1. Tm3O3ICl2 (space group C2/m, No. 12): PBE ΔHf -3.0 eV per atom
2. K2SnBr6 (space group P21, No. 4): HSE06 calculated min. direct gap 2.84 eV
3. ThTe2 (space group R-3m, No. 166): r2SCAN+rVV10 net spin moment 0.0 Bohr magnetons per atom
4. K2Ni3F12 (space group P-4m2): r2SCAN+U volume 14 Å³/atom
5. Cr7O12 (space group R3c, No. 161): r2SCAN+U ΔHf -2.2 eV per atom
6. Th2ZrPt3Sn3 (space group Imm2, No. 44): r2SCAN ΔHf -1.1 eV per atom
7. K2Ni(PO4)(OH) (space group P21/m, No. 11): r2SCAN net spin moment 0.0 Bohr magnetons per atom
8. Ag5SbS4Cl2 (space group Amm2, No. 38): r2SCAN+rVV10 net spin moment 0.0 Bohr magnetons per atom
9. MnV3O5 (space group P21/m, No. 11): r2SCAN+U volume 10 Å³/atom
10. Bi2ZnSe4 (space group Fd-3m): r2SCAN ρ 6.67 g/cm^3, energy relative to the most stable decomposition products 78 meV/atom, cohesive energy per atom 2.78 eV per atom
11. MgMn3As2 (space group P-4m2, No. 115): r2SCAN net spin moment 0.0 Bohr magnetons per atom
12. AgI (space group P42/ncm): r2SCAN+D4 net spin moment 0.0 Bohr magnetons per atom
13. Pa2SiO7 (space group I222): r2SCAN ΔHf -3.1 eV per atom
14. LaFeH3 (space group Pm-3m, No. 221): r2SCAN volume 10 Å³/atom
15. K2Ba4S5 (space group P-3m1, No. 164): HSE06 calculated energy band gap 3.4 eV
16. Cs10Pt5C18Cl30 (space group P-3m1, No. 164), ISPIN = 1: r2SCAN+rVV10 ΔHf -1.1 eV per atom